Computed values

Formula	Case	Functional	Effective CN of Pr	Mean Pr bond length [Å]	Effective CN of Hf	Mean Hf bond length [Å]	Effective CN of Zr	Mean Zr bond length [Å]
praseodymium-doped Hf0.5Zr0.5O2, monoclinic P21/c polymorph, 12.5% cation-site substitution, 3.12% of O sites vacant as compensation	stress-free, one quasi-random Hf14Zr14Pr4O62 cell	r2SCAN+rVV10	6.7	2.369	6.5	2.122	6.5	2.140